DFT results

| crystal | symmetry | theory | result |
|---|---|---|---|
| C6H4BF3N2Se | P-1 | r2SCAN+rVV10 | C11 31.7 GPa; C12 12.6 GPa; C13 10.1 GPa; C22 20.9 GPa; C23 5.4 GPa; C33 29.5 GPa |
| IrPd5 | Cmmm | r²SCAN | C11 267 GPa; C12 169 GPa; C13 173 GPa; C22 255 GPa; C23 171 GPa; C33 260 GPa |
| SmEr3S6 | P2_1/m | r²SCAN | C46 0.4 GPa |
| SrCo2O4 | P21/m | r2SCAN+U | C46 -0.4 GPa |
| CaAgScF6 | P42nm | r²SCAN | C11 71.6 GPa; C12 60.7 GPa; C13 57.9 GPa; C33 119 GPa; C44 10.7 GPa; C66 54.7 GPa |
| Sc2Ru2C3 | C2/m | r²SCAN | C46 -3.8 GPa |
| SrCa5Mg4 | P4/mmm | r²SCAN | C11 32.1 GPa; C12 17.1 GPa; C13 18.2 GPa; C33 31.5 GPa; C44 20.9 GPa; C66 21.7 GPa |
| Y6Sb2As3Te | C2/m | r2SCAN+rVV10 | C46 -9.8 GPa |